Simulation summary

Task: estimate the HISS result for Sn5Ge5Si2 (P3m1).
Answer: theoretical E_LUMO − E_HOMO 0.000 eV

Task: estimate the HSE06 result for the point defect Bi_Zr in ZrPdSi (Pnma) (12.5% Bi doping).
Answer: theoretical E_LUMO − E_HOMO 0.000 eV

Task: estimate the optB88-vdW result for the neutral point defect V_Al (site 3 of 3) in InAlAsSb (Pm) (cell size N_atoms = 24).
Answer: theoretical E_LUMO − E_HOMO 0.000 eV

Q: What does HSE06 give for the point defect Tl_Cd in Ag₂CdSiSe₂Te₂ (C2) (1 in every 4 substituted)?
A: The theoretical E_LUMO − E_HOMO is 0.000 eV.

Q: What does LDA give for Sn substituting for Ga (site 1 of 2) in In5Ga2P7 (R3m) (1 in 6)?
A: The theoretical E_LUMO − E_HOMO is 0.000 eV.

Task: estimate the HSE06 result for Bi substituting for Sb (next to 4 Ga) in GaAlAsSb (P3m1) (1 in 9).
Answer: theoretical E_LUMO − E_HOMO 0.249 eV

Task: estimate the HSE06 result for LiHg₁₁Se₆Te₆ (Cm) (two solute atoms near each other).
Answer: theoretical E_LUMO − E_HOMO 0.000 eV

Task: estimate the HSE06 result for the point defect Ti_In in a sheet of InCl₃ (1 in every 8 substituted).
Answer: theoretical E_LUMO − E_HOMO 2.810 eV, net spin magnetisation per cell 1 μ_B and maximum site-projected spin moment 0.887 μ_B